- hexagonal SiC (4H, P6₃mc) with 1.3×10²¹ Ga atoms/cm³ occupying 2.78% of the Si positions, ordered array of neutral impurities on hexagonal (h) sites, 4 nearest-neighbor C, pure host's r2SCAN lattice, local symmetry 3m, spin-orbit coupling neglected: LAK on r2SCAN geometries (remark: not checked against measurements; another form is close in energy, and other methods may prefer it) valence band maximum relative to the Fermi level in the undoped crystal with the same hole density and a uniform neutralising background 0.199 eV
- gaseous WCl5(OH2)⁻, triplet, anion of: aquapentachlorotungsten: ωB97X-D3(BJ) min. W-Cl distance (centre to ligand) 2.283 Å, maximum centre-to-ligand W–Cl distance 2.421 Å, distance between W and O 2.268 Å, smallest Cl–W–Cl valence angle 88 degrees, ∠(Cl–W–Cl)_max 170 degrees, Cl-W-O bond angle (min.) 78 degrees